Calculated properties

rhombohedral TlTaF$_{6}$ (R-3, #148) by AM05 -> theoretical maximum bandgap in the neighbourhood of the Fermi energy 5.019 eV, theoretical E$_{gap}$ (HOMO-LUMO) 5.019 eV
SbRh3 (Pm-3m) by GGA-PBEsol -> cell volume per atom 15.0 Å3/atom
Cd5RuTe6 (P1), close pair by OFR2 (remark: doubtful: it includes the strain energy of another functional's geometry) -> defect–defect interaction energy (negative if attractive) -1.438 eV
monoclinic La$_{2}$AlSi (1 0 0) (P2$_{1}$/m, #11), d$_{slab}$ = 5.8 Å by OFR2 (remark: doubtful: it includes the strain energy of another functional's geometry) -> γ$_{surf}$ 1.08 J/m^2
monoclinic Au$_{2}$GaTe$_{3}$ (Cc, #9), substitutional Br on the Te site (site 3 of 3), 1/18 substitution by mBEEF -> density of states within about 0.4 eV of the Fermi energy 0.356 states/eV per atom
rhombohedral Co$_{4}$NiCu$_{3}$ (R-3m, #166), neutral Cu vacancy, 32-atom host supercell, chemical potentials taken from the elemental phases by r²SCAN -> energy of formation 1.20 eV
hexagonal ZrZn$_{3}$ (0001) (P6$_{3}$/mmc, #194), d$_{slab}$ = 10.8 Å by HSE -> E$_{vac}$ − E$_{F}$ 3.76 eV
HfRhCuZn (F-43m) by GGA-PBEsol -> density of states within about 0.2 eV of the Fermi energy 0.647 states/eV per atom, mean Fermi velocity ⟨v$_{F}$⟩ 4.663 10⁵ m/s, polycrystalline shear modulus in the Voigt-Reuss-Hill approximation 26.64 GPa, polycrystalline Young's modulus (Hill) 75.90 GPa, elastic stiffness c11 180.2 GPa, elastic stiffness c12 162.0 GPa
orthorhombic LiMgInO$_{3}$ (0 1 0) (Imm2, #44), d$_{slab}$ = 4.3 Å by r²SCAN -> ionization potential (IP) 5.56 eV
cubic Zr$_{4}$OsRu$_{3}$Fe$_{4}$Sn$_{4}$ (P-43m, #215) by r2SCAN+rVV10 -> cell volume per atom 15.7 Å3/atom
MoSi2-type Ti2Pd (I4/mmm), (101) surface, 11.8 Å film by mBEEF -> E$_{vac}$ − E$_{F}$ 3.24 eV
hexagonal MoNi$_{5}$ (P-62m, #189), substitutional vanadium on the Mo site, 1/6 substitution by HSE -> density of states within about 0.4 eV of the Fermi energy 0.643 states/eV per atom
tetragonal Cr$_{6}$N$_{2}$AsP (I-42m, #121) by HSE12 -> density of states within about 0.4 eV of the Fermi energy 0.225 states/eV per atom, spin polarisation in the vicinity of the Fermi level 63.38 %, largest on-site spin moment 3.235 μ_B
monoclinic ordered Cd$_{0.8}$Hg$_{0.2}$S$_{0.6}$Te$_{0.4}$ (Cm, #8) by vdW-DF -> theoretical E$_{gap}$ (HOMO-LUMO) 0.000 eV
LiInI$_{4}$O$_{12}$, substitutional Ti on the I site (site 2 of 2) in a sheet, 1/8 substitution by r2SCAN+D3(BJ)-ATM (remark: doubtful) -> electron affinity χ 5.50 eV
SrAu2SiSe4 (I222) by r²SCAN -> electron effective mass 0.27 m₀